Mo(110) with one threefold-site O atom per two top-layer Mo atoms (2×1 periodicity), Ru atom (bonded to 7 C) of intact adsorbed tricarbonyl(1,3-cyclohexadiene)ruthenium, areal coverage of 0.89 per square nanometer / r2SCAN+rVV10 (remark: at best metastable, as a reacted form is lower) / shortest Ru-C bond distance 1.90 Å / maximum Ru–C bond length 2.33 Å / z − z(top heavy atom of the adsorbate-free surface) 1.7 Å
bare Ru(0001), Ru atom (bonded to 10 C) of intact adsorbed Ru(EtCp)2, coverage 0.99 per nm² / r2SCAN+rVV10 (remark: at best metastable, as a reacted form is lower) / shortest Ru-C bond distance 2.16 Å / maximum Ru–C bond length 2.23 Å / z − z(top heavy atom of the adsorbate-free surface) 4.1 Å